crystal	space group	system	theory	remark	result
Zn2Sn2P3Sb	C2	Bi_{Sb} defect, 1-in-4 replacement	r2SCAN	-	substitution energy 0.45 eV
Zr2Al3(100)	Fdd2	11.9 Å thin film	LDA	doubtful: it includes the strain energy of another functional's geometry	E_surf 2.00 J m⁻²
SiAsS	P-1	sheet, 2 layers	rev-vdW-DF2	-	ionisation energy 5.64 eV
BaSrIn	-	film, in (110) orientation,, ≈14 Å thick, Ba → Na substitution at the outermost Ba sites	HSE06	-	calculated VBM–CBM gap 0.00 eV
HfTiS4(100)	P21	5.8 Å thin film	r2SCAN	-	ionisation energy 5.68 eV
Mg5CuNi2O8	P4/mmm	neutral V_{O} defect (next to 2 Cu and 4 Mg), 32 atoms per supercell, pure elements as reference	r2SCAN	-	ΔEf 4.72 eV
ScHfTe4	P2/m	sheet, 1 layer	HSE12	-	electron work function 5.99 eV
Ag2SbS3	Imm2	-	PET-MAD-S 1.6 (machine-learned potential)	-	lowest q = 0 optical phonon frequency ν_opt (minus sign if imaginary) 39.79 cm-1
Ti4In9Hg	Pm	intermediate pair configuration	r2SCAN+SOC	doubtful: the average over energy may be far from the value at the Fermi level itself, and can even change the other way	DOS near EF (about ±0.4 eV) 0.675 states/eV per atom
Ca4LaY3Te8	R-3m	Br_{Te} defect (next to 3 Ca, 1 La and 2 Y), 1-in-16 replacement	PBEsol	-	DOS near EF (about ±0.4 eV) 0.454 states/eV per atom
NbWTe4	P-3m1	neutral V_{W} defect, 48-atom host supercell	rev-vdW-DF2	doubtful: the cells may differ in a second way, such as a distortion that only some of them made, so their differences needn't come from the stated change	DOS near EF (about ±0.4 eV) 0.616 states/eV per atom
Mn3FePt2Al6	I4mm	-	PBEsol+DMFT	-	largest local d moment surviving at long times in the paramagnet 1.759 μ_B; max. d-shell μ_inst 2.457 μ_B; quasiparticle mass renormalisation 2.829
TaNb7C4	Cm	near configuration	r2SCAN	doubtful: the cells may differ in a second way, such as a distortion that only some of them made, so their differences needn't come from the stated change	pair binding energy (negative = bound) -0.074 eV
KSbF6	Fm-3m	(001) surface, 9.0 Å film	HSE06@PBE	-	calculated VBM–CBM gap 7.89 eV
Na2ScO6I	R-3	-	MACE-MPA-0 (machine-learned potential)	-	volume 12.2 Å3/atom
Pt4SeS3O16	Imm2	-	PBE0-1/3	-	calculated VBM–CBM gap 3.17 eV